Calculated properties

Formula & Case & Functional & Remark & E$_{C}$ − ε(+2/0) with each charge state at its lowest-energy site [eV] \\
\hline
O-vacancy defect in a-InGaZnO$_{4}$ cooled at 3 K ps⁻¹ & 168-atom sample no. 7 & DD-PBE0 & a learned potential made the glass; not checked against measurements & 0.53 \\